Q: What does HSE06 (partly with r2SCAN force constants) + T-matrix and Boltzmann transport give for Ba on C's site in 4H-SiC [P63mc] (4H polytype, hexagonal (h) C site, charge +2, 2 unpaired electrons, no free-carrier scattering, 1e20 defects/cm³, averaged over directions) (remark: the same calculation in r2SCAN missed its lab check on dopants that give free carriers; the defect's scattering is probably a little low; leaves out scattering by the defect's spin or reorientation; from a small supercell, whose images affect the defect strongly)?
A: The LTC at 300 K with a 20 nm boundary MFP is 23.5 W m-1 K-1, the LTC at 300 K with a 100 nm boundary MFP is 48.8 W m-1 K-1 and the LTC at 300 K with a 1000 nm boundary MFP is 79.2 W m-1 K-1.